DFT results

r²SCAN predicts that the BCa<sub>2</sub>FN<sub>2</sub>(110) surface (Pnma, #62) has a surface energy of 0.88 J/m².
r²SCAN gives the GaSrZn<sub>3</sub>(110) surface (I-4m2, #119) a work function of 3.63 eV.
r²SCAN predicts that Gd3(BO3)2F3 (C2/c) (remark: the magnetic order is undecided) has a net moment of 0.50 μB per atom.
HSE06 gives Br<sub>2</sub>HLa (P6<sub>3</sub>/mmc, #194) a calculated band gap of 4.89 eV.